First-principles data

Formula & Space group & Case & Theory & Remark & Result & measured \\
\hline
Mg$_3$Cu$_2$Mn$_3$ & Immm & - & PBEsol & - & formation enthalpy 0.27 eV per atom & - \\
InCs$_2$Cl$_5$ & P4/mmm & - & r2SCAN & - & V/N 36.1 Å3/atom & - \\
Al$_3$Zn$_2$CoY$_3$ & P-62m & - & PBEsol & - & formation enthalpy -0.49 eV per atom & - \\
GaRhNbLi & F-43m & - & r2SCAN & - & electron band mass 0.28 m_0 & - \\
Pd$_6$SbTe$_2$ & I4mm & under 7.5 GPa & HSE06 & - & DOS near E$_F$ (about ±0.2 eV) 0.344 states/eV per atom & - \\
AlCu$_2$Sr$_2$ & R-3m & +1.2% isotropic strain within the (0001) plane & r2SCAN & - & lattice strain perpendicular to the (0001) planes -0.015 % & - \\
PdPt$_2$NiSi$_4$ & Pm & - & BLYP & - & DOS near E$_F$ (about ±0.2 eV) 0.294 states/eV per atom & - \\
TiB & Pnma & +2.4% biaxial strain in the (010) plane & HSE06 & - & DOS near E$_F$ (about ±0.2 eV) 0.354 states/eV per atom; strain energy 20.13 meV atom⁻¹; mean biaxial stress (tension positive) 12.17 GPa & - \\
HfH$_2$Se$_2$ & C2/m & - & rev-vdW-DF2 & - & computed smallest direct gap 1.426 eV & - \\
Ga$_3$Sr$_4$Ge & Pmm2 & - & r2SCAN & - & cell parameter a 4.363 Å; lattice parameter b 4.730 Å; c-axis length 11.86 Å; density 4.290 g cm⁻³; mean nearest-neighbour distance 2.984 Å & - \\
Bi$_2$SrO$_6$ & P-31m & - & DD-RSH-CAM & - & computed smallest direct gap 4.162 eV & - \\
guanajuatite (bismuth selenide) & - & +0.75% isotropic strain within the (001) plane & HSE06 & - & computed smallest direct gap 1.483 eV & unstrained Bi2Se3 (R-3m): band gap 0.3 eV (298 K) \\
SnCdSTe & Cm & - & HSE06 & doubtful: it includes the strain energy of another functional's geometry & formation enthalpy -0.35 eV per atom & - \\
BiInCuAu$_3$ & P3m1 & - & PET-OMat-S (machine-learned potential) & doubtful: it relaxed to a cell whose proportions differ from the given one's by over 8% & V/N 21.5 Å3/atom & - \\
C6F4I2 & P21/c & +1% biaxial strain in the (001) plane & r²SCAN+D3(BJ) & - & directionally averaged hole effective mass (harmonic mean) 1.847 m_0 & - \\
RuRb$_3$H$_6$ & Fm-3m & under 3 GPa & r2SCAN & - & reflectance (589 nm) 9.506 %; index of refraction at 589 nm 1.889; imaginary refractive index (589 nm) 0.055; index of refraction at 193 nm 1.706; imaginary refractive index (193 nm) 1.316 & - \\